First-principles data

Task: estimate the revTPSS result for Zn2Si [Fm-3m].
Answer: density of states within about 0.2 eV of the Fermi level 0.215 states/eV per atom and mean Fermi velocity 9.852 10⁵ m/s

Q: What does LDA give for tetragonal Rh2CuAl [P4/mmm, no. 123]?
A: The density of states within about 0.2 eV of the Fermi level is 0.974 states/eV per atom and the mean Fermi velocity is 2.812 10⁵ m/s.

Task: estimate the GGA-PBEsol result for MgSnZn2Te4 [C2/m].
Answer: density of states within about 0.2 eV of the Fermi level 0.155 states/eV per atom, shear modulus (Hill average) 26.65 GPa, Young's modulus (Hill average) 68.95 GPa, Poisson's ratio (Hill average) 0.294, longitudinal speed of sound in a polycrystal 3.768 km/s and transverse speed of sound in a polycrystal 2.036 km/s

Q: What does HISS give for cubic trinickel silicide [Fm-3m, no. 225]?
A: The density of states within about 0.2 eV of the Fermi level is 0.379 states/eV per atom and the mean Fermi velocity is 8.073 10⁵ m/s.

Q: What does SG4 give for monoclinic Y2Zn3Al [Cm, no. 8]?
A: The density of states within about 0.2 eV of the Fermi level is 0.556 states/eV per atom.

Q: What does r²SCAN give for V2AgPd5 [I4/mmm] (on the lattice of V2NiPd5)?
A: The density of states within about 0.2 eV of the Fermi level is 0.561 states/eV per atom, the spin polarisation near the Fermi level is 76.20 % and the largest spin moment on one atom is 1.859 μB.

Task: estimate the LDA result for cubic CuY3N [Pm-3m, no. 221].
Answer: density of states within about 0.2 eV of the Fermi level 1.196 states/eV per atom

Task: estimate the GGA-PBEsol result for rhombohedral MnFeO3 [R3, no. 146] (remark: doubtful).
Answer: density of states within about 0.2 eV of the Fermi level 0.685 states/eV per atom

Task: estimate the vdW-DF3-opt1 result for tetragonal Zr2MoMg [P4/mmm, no. 123].
Answer: density of states within about 0.2 eV of the Fermi level 0.970 states/eV per atom and mean Fermi velocity 3.180 10⁵ m/s

Q: What does SCAN give for tetragonal RuPt [P4/mmm, no. 123] (under +1.8% shear between [100] and [001])?
A: The density of states within about 0.2 eV of the Fermi level is 1.200 states/eV per atom, the mean Fermi velocity is 5.325 10⁵ m/s, the energy relative to the unstrained cell is 3.202 meV/atom and the shear stress is 4.178 GPa.

Task: estimate the GGA-PBEsol result for orthorhombic Ti2RuAl5 [Cmmm, no. 65].
Answer: density of states within about 0.2 eV of the Fermi level 0.638 states/eV per atom, shear modulus (Hill average) 76.51 GPa, Young's modulus (Hill average) 193.3 GPa, Poisson's ratio (Hill average) 0.263, longitudinal speed of sound in a polycrystal 7.180 km/s and transverse speed of sound in a polycrystal 4.071 km/s

Task: estimate the SCAN result for monoclinic YScC [P2/m, no. 10] (uniaxially strained by +1.6% along [010]).
Answer: density of states within about 0.2 eV of the Fermi level 0.772 states/eV per atom

Q: What does TM give for Ni3S2 [R32]?
A: The density of states within about 0.2 eV of the Fermi level is 0.402 states/eV per atom.

Task: estimate the GGA-PBEsol result for tetragonal BaAuPb3 [I4mm, no. 107].
Answer: density of states within about 0.2 eV of the Fermi level 0.367 states/eV per atom, shear modulus (Hill average) 9.76 GPa, Young's modulus (Hill average) 27.41 GPa, elastic constant C11 57.42 GPa, elastic constant C12 46.56 GPa and elastic constant C13 38.57 GPa

Task: estimate the HSE result for orthorhombic La3In2 [Immm, no. 71] (under biaxial strain of -3.6% in the (010) plane).
Answer: density of states within about 0.2 eV of the Fermi level 0.607 states/eV per atom, energy relative to the unstrained cell 21.08 meV/atom and mean in-plane stress, positive in tension -3.022 GPa

Task: estimate the GGA-PBEsol result for CsCl-type ruthenium monosilicide (uniaxially strained by -2.4% along [111]).
Answer: density of states within about 0.2 eV of the Fermi level 0.102 states/eV per atom, energy relative to the unstrained cell 5.688 meV/atom and uniaxial stress, positive in tension -6.403 GPa

Q: What does GGA-PBEsol give for Zr2PdAuCu2In2 [P-4m2] (on the lattice of Zr2PdNiCu2In2)?
A: The density of states within about 0.2 eV of the Fermi level is 0.206 states/eV per atom.

Task: estimate the HSE result for rhombohedral Li2Si [R-3m, no. 166].
Answer: density of states within about 0.2 eV of the Fermi level 0.150 states/eV per atom

Q: What does r²SCAN give for rhombohedral BaPdSi2 [R-3m, no. 166]?
A: The density of states within about 0.2 eV of the Fermi level is 0.337 states/eV per atom, the mean Fermi velocity is 5.735 10⁵ m/s, the Drude plasma energy (mean over directions) is 4.059 eV, the Drude plasma energy (in the basal plane) is 4.602 eV, the Drude plasma energy (along c) is 2.661 eV and the resistivity times mean free path, ρλ (mean over directions) is 20.75 10⁻¹⁶ Ω m².

Q: What does HSE give for hexagonal iridium monoboride [P63/mmc, no. 194]?
A: The density of states within about 0.2 eV of the Fermi level is 0.114 states/eV per atom.

Q: What does vdW-DF3-opt2 give for cubic YScCu2 [Fm-3m, no. 225]?
A: The density of states within about 0.2 eV of the Fermi level is 0.630 states/eV per atom and the mean Fermi velocity is 4.568 10⁵ m/s.

Q: What does LDA give for trigonal Pd2CuAl3 [P-3m1, no. 164]?
A: The density of states within about 0.2 eV of the Fermi level is 0.207 states/eV per atom.

Task: estimate the BEEF-vdW result for orthorhombic TiPd3Au2 [Cmmm, no. 65].
Answer: density of states within about 0.2 eV of the Fermi level 0.487 states/eV per atom

Task: estimate the HSE result for triclinic zinc monoarsenide [P-1, no. 2] (in the unit cell of ZnP).
Answer: density of states within about 0.2 eV of the Fermi level 0.021 states/eV per atom

Q: What does r2SCAN+SOC give for cubic TaCr2 [Fd-3m, no. 227] (under biaxial strain of +2.25% in the (111) plane)?
A: The density of states within about 0.2 eV of the Fermi level is 0.889 states/eV per atom, the energy relative to the unstrained cell is 15.52 meV/atom and the mean in-plane stress, positive in tension is 7.927 GPa.

Q: What does vdW-DF-cx give for rhombohedral NbAgCo3Ni [R3m, no. 160]?
A: The density of states within about 0.2 eV of the Fermi level is 1.074 states/eV per atom, the spin polarisation near the Fermi level is -46.52 % and the largest spin moment on one atom is 0.993 μB.

Q: What does revTPSS give for monoclinic Ta2NbCN2 [Cm, no. 8]?
A: The density of states within about 0.2 eV of the Fermi level is 0.466 states/eV per atom.

Task: estimate the LDA result for tetragonal Y2PdAg [P4/mmm, no. 123] (under biaxial strain of +2% in the (110) plane).
Answer: density of states within about 0.2 eV of the Fermi level 0.777 states/eV per atom and mean in-plane stress, positive in tension 2.423 GPa

Q: What does r²SCAN give for tetragonal ZrGaAl [P4/nmm, no. 129]?
A: The density of states within about 0.2 eV of the Fermi level is 0.388 states/eV per atom, the Drude plasma energy (mean over directions) is 3.595 eV, the Drude plasma energy (in the basal plane) is 3.423 eV, the Drude plasma energy (along c) is 3.918 eV, the resistivity times mean free path, ρλ (mean over directions) is 18.52 10⁻¹⁶ Ω m² and the resistivity times mean free path, ρλ (in the basal plane) is 20.07 10⁻¹⁶ Ω m².

Q: What does HSE give for orthorhombic RuCu3 [Pmmm, no. 47] (in the unit cell of RuIr3)?
A: The density of states within about 0.2 eV of the Fermi level is 0.550 states/eV per atom and the mean Fermi velocity is 4.712 10⁵ m/s.

Task: estimate the WC result for cubic MgYPdAg [F-43m, no. 216].
Answer: density of states within about 0.2 eV of the Fermi level 0.646 states/eV per atom and mean Fermi velocity 5.959 10⁵ m/s

Q: What does WC give for tetragonal YHfZn4 [P4/mmm, no. 123] (in the unit cell of YHfCu4)?
A: The density of states within about 0.2 eV of the Fermi level is 0.761 states/eV per atom.